crystal; space group; system; functional; remark; computed smallest direct gap [eV]; lab value
tetragonal BaCaO6Sn2; P4/mmm; -; mBJ; -; 4.234; -
rhombohedral InS; R3m; with the lattice vectors of InSe; HSE06@PBE; -; 0.849; unstrained InS (β, orthorhombic): smallest direct gap = 2.58 eV
rhombohedral BiSb; R3m; -; r²SCAN; doubtful: the gap is so narrow that the bands may be crossed or inverted; 0.480; -
cubic perovskite BaO3Ti; -; -; GW (G0W0@LDA); -; 3.291; band gap = 3.41 eV (thermal gap from high-temperature equilibrium conductivity (above 600 C), conductivity minimum vs PO2)
tetragonal HfO6Pb2Ti; I4mm; -; r²SCAN; -; 3.087; -
trigonal ordered Cd0.25Mg0.75O; P3m1; [0001]–[11-20] shear strain: +5.4%; LDA; -; 1.110; -
rhombohedral AsCsF6; R-3; -; GGA-PBEsol; -; 4.880; -
orthorhombic O6Pb3Se; Cmcm; at p = 6 GPa; HSE06@PBE; -; 2.762; -
monoclinic Ga4InN6Y; Cm; (010) plane strained biaxially by +2.4%; HSE06@PBE; -; 2.244; -
K4P3Br3; Cm; at 4.5 GPa; HSE06@PBE; -; 1.744; -
ScSb3Se2Te4; -; sheet; HSE; -; 1.639; -
α-quartz-type BeF2; -; (0001) plane strained biaxially by +1.5%; GW (G0W0@PBE); -; 13.10; -
cubic Ag2O; Pn-3m; -; HSE06+D3(BJ); -; 1.176; band gap = 1.2 eV (300 K)
trigonal ordered ZnS0.5Se0.5; P3m1; +1.5% strain applied along the [11-20] axis; HSE06@PBE; -; 2.422; -
HgPSeS2; -; sheet, on the lattice of HgSbSeS2; HSE06@PBE; -; 2.670; -
trigonal AlLaO3; P3m1; -; rSCAN; -; 3.321; AlLaO3 (perovskite, R-3c): band gap = 5.6 eV